Computed values

| Crystal | Symmetry | System | Functional | Remark | Result |
|---|---|---|---|---|---|
| GaAl3N3As | Cm | at p = 2 GPa | DFT-HSE06 | - | DOS within ~0.2 eV of E_F 0.037 states/eV per atom |
| Ta4Nb3W | P4/mmm | - | DFT-HSE06 | - | DOS within ~0.2 eV of E_F 1.068 states/eV per atom |
| BaIn2O2 | I41/amd | - | DFT-PBEsol | - | DOS within ~0.2 eV of E_F 0.555 states/eV per atom |
| Ni6InSb | P-6m2 | on the lattice of Pd6InSb | DFT-r2SCAN | - | DOS within ~0.2 eV of E_F 1.198 states/eV per atom |
| Fe4Pt5 | I4/mmm | - | rVV10 | - | DOS within ~0.2 eV of E_F 1.046 states/eV per atom; spin polarization P close to the Fermi level -49.04 %; largest on-site spin moment 2.787 μ_B |
| Cu4P | I4/m | on the lattice of Cu4As | DFT-HSE06 | - | DOS within ~0.2 eV of E_F 0.269 states/eV per atom |
| L12 TiRh3 | - | uniaxial strain ε = +3% along [001] | rMS-RPBEl | - | DOS within ~0.2 eV of E_F 0.873 states/eV per atom; ⟨v_F⟩ 4.115 10⁵ m/s; strain energy E_s 9.416 meV per atom; uniaxial stress (tension positive) 7.661 GPa |
| ZrTaMoSi6 | P2 | - | HISS+SOC | - | DOS within ~0.2 eV of E_F 0.230 states/eV per atom |
| SnZnSe2 | P63mc | lattice fixed to that of SnZnS2 | SCAN+rVV10 | - | DOS within ~0.2 eV of E_F 0.043 states/eV per atom |
| Pd3CuGa2 | P4/mmm | - | PBEsol+SOC | - | DOS within ~0.2 eV of E_F 0.371 states/eV per atom |
| CaSrGaSi | Amm2 | - | DFT-r2SCAN | - | DOS within ~0.2 eV of E_F 0.325 states/eV per atom; polarization-averaged intraband plasma energy 2.376 eV; ρ_0λ averaged over transport directions 39.90 10⁻¹⁶ Ω m² |
| YTiNi4Ga2 | P-6m2 | - | DFT-HSE06 | - | DOS within ~0.2 eV of E_F 0.597 states/eV per atom |
| WC-type molybdenum monocarbide | - | +2% equibiaxial strain in (0001), other strain components zero | r2SCAN+rVV10 | - | DOS within ~0.2 eV of E_F 0.209 states/eV per atom; ⟨v_F⟩ 5.625 10⁵ m/s; strain energy E_s 21.15 meV per atom; avg. in-plane stress (+ = tension) 15.74 GPa |
| SrLaAg2Sn2 | P-3m1 | - | vdW-DF-cx | - | DOS within ~0.2 eV of E_F 0.453 states/eV per atom |
| Fe2Ga | I4/mcm | - | DFT-PBEsol | - | DOS within ~0.2 eV of E_F 0.700 states/eV per atom; spin polarization P close to the Fermi level -45.21 %; largest on-site spin moment 2.361 μ_B |
| NbAsS | Immm | lattice fixed to that of NbPS | r2SCAN+D3(BJ)+SOC | - | DOS within ~0.2 eV of E_F 0.645 states/eV per atom |
| TiV | Cmmm | on the lattice of TiNb | DFT-HSE06 | - | DOS within ~0.2 eV of E_F 0.392 states/eV per atom; spin polarization P close to the Fermi level -95.25 %; largest on-site spin moment 2.581 μ_B |
| V2MoCr | Fm-3m | - | DFT (LDA) | - | DOS within ~0.2 eV of E_F 0.730 states/eV per atom; ⟨v_F⟩ 5.785 10⁵ m/s |
| Hf2Ge | I4/mcm | uniaxial strain ∥ [100]: +4.5%, transverse dimensions constant | DFT-PBEsol | doubtful | DOS within ~0.2 eV of E_F 0.372 states/eV per atom |
| BaAuZn2Sn | I4mm | - | DFT-HSE06 | - | DOS within ~0.2 eV of E_F 0.326 states/eV per atom |
| BePb2SSe2 | P-3m1 | - | DFT-r2SCAN | - | DOS within ~0.2 eV of E_F 0.040 states/eV per atom |
| CrMnAl | I4mm | - | DFT (LDA) | - | DOS within ~0.2 eV of E_F 0.486 states/eV per atom; ⟨v_F⟩ 3.388 10⁵ m/s |
| Ga2NP | P3m1 | - | DFT-HSE06 | doubtful: the average over energy may be far from the value at the Fermi level itself, and can even change the other way | DOS within ~0.2 eV of E_F 0.042 states/eV per atom |
| SrPdCuGe2 | I-4m2 | at 8 GPa | DFT-r2SCAN | - | DOS within ~0.2 eV of E_F 0.431 states/eV per atom |